We ran rev-vdW-DF2 on a heterobilayer with ZrSe₂ on top of polar CuBiP₂Se₆ (√3×√3 supercell stacked on 1×1 with a 30° rotation, lattice mismatch taken up by the polar layer, whose dipole points towards the ZrSe₂ on its side with Cu) (remark: not checked against measurements) and found that its conduction band offset (ZrSe2's edge minus the polar layer's) is -0.807 eV and its conduction band edge of ZrSe2 relative to the vacuum below the polar layer is -5.509 eV.